Simulation summary

TiSi₂C₃ (P3m1, trigonal), at a pressure of 15 GPa by MS0 -> calculated VBM–CBM gap 1.5 eV